Simulation summary

BaPdZn3 [#221]
functional: SG4
computed VBM–CBM gap: 0.0 eV

MoPd4Ag [#47]
functional: hybrid DFT (HSE06)
electronic density of states near the Fermi level (within about 0.2 eV): 0.394 states/eV per atom

Cs2NiBrCl5 [#107]
functional: WC
remark: doubtful: it includes the strain energy of another functional's geometry
ΔHf: -1.2 eV atom⁻¹

MnMo3Ga4 [P4/mmm]
functional: DFT (PBEsol)
remark: not the ground state
⟨dNN⟩: 2.667 Å
cell length a: 3.245 Å
cell parameter along the c axis: 11.00 Å
mean bond length between the Mo site and its 8 nearest neighbours: 2.678 Å

HfTi3Se8 [#12], at 1.5 GPa
functional: DFT (PBEsol)
electronic density of states near the Fermi level (within about 0.4 eV): 0.304 states/eV per atom

WMoPAs3 [#8]
functional: hybrid DFT (HSE06)
computed VBM–CBM gap: 0.0 eV

chalcopyrite CdSnP2 [I-42d], +5.4% shear strain between [110] and [001]
functional: AK13
effective mass of electrons: 0.14 m0
measured: unstrained CdSnP2 (I-42d): electron mass 0.035 m_e (density-of-states)

Ca2ZrO4 [#139]
functional: OFR2
directionally averaged hole effective mass (harmonic mean): 1.412 m0

ZrTiTe4 [#10], +2% uniaxial strain along [001]
functional: rev-vdW-DF2
volume per atom: 28 A^3/atom

CoCu3 [#63], spins parallel
functional: DFT-LDA
electronic density of states near the Fermi level (within about 0.4 eV): 0.760 states/eV per atom
spin polarisation in the vicinity of the Fermi level: -52.85 %
largest atomic spin magnetic moment: 1.326 μB

Ti3Co2Au3 [P-62m], at 4 GPa
functional: DFT (r2SCAN)
volume per atom: 15 A^3/atom

P2S2Se [#166]
functional: DFT-LDA
remark: doubtful: the gap is so narrow that the bands may be inverted
effective mass of electrons: 0.12 m0